First-principles data

r2SCAN on HSE06 geometries gives Hf on Al's site next to Mg on Al's site in θ-Al2O3 [C2/m] (charge -1, spin 1/2, on the Al site with 6 O at a mean 1.93 Å and the Al site with 6 O at a mean 1.93 Å, about C1 symmetry, nucleus: O with 2 Al at 1.75 to 1.82 Å and 1 Hf at 2.05 Å, 2.05 Å from the atom with the most spin) a quadrupole coupling eQVzz/h of ¹⁷O of -1.14 MHz and a net spin on the atom (in its Voronoi cell) of 0.080 electrons.
r2SCAN on HSE06 geometries gives Si on Hf's site next to Si on Hf's site in monoclinic HfO2 [P21/c] (charge -1, spin 1/2, about C1 symmetry, nucleus: O with 1 Si at 1.68 Å and 2 Hf at 2.10 to 2.18 Å, 1.68 Å from the atom with the most spin) (remark: this charge is never the stable one) a quadrupole coupling eQVzz/h of ¹⁷O of -2.77 MHz and a net spin on the atom (in its Voronoi cell) of 0.055 electrons.